Simulation summary

| Compound | Space group | Functional | net magnetization [μ_B/atom] |
|---|---|---|---|
| InCsTe2 | No. 15 | DFT (PBE) | 0.00 |